NaLi2As (space group P63mc); r2SCAN+rVV10; mean atomic volume 18.8 Å³ per atom
monoclinic (C2H3N)2(Br2) (space group C2/m, #12); vdW-DF2; mean atomic volume 14.8 Å³ per atom